RPBE gives substitutional Cr (Cr$_\text{Al}$) in Al (remark: the same calculation in PBEsol missed its lab check) a relaxation volume of -6.8 Å^3, a dE_f/dε for biaxial strain in the (111) plane, tension positive of 35 meV/% and a strain coefficient of the formation energy for uniaxial stress along [100], tension positive of 9 meV/%.

LDA gives layered hexagonal (held flat) GaN with Y on 33.3% of the cation sites (clamped to the wurtzite phase's (0001) plane at -3% biaxial strain, one quasi-random Ga32Y16N48 cell) (remark: not checked against measurements) an energy above the wurtzite film of 419.7 meV per formula unit.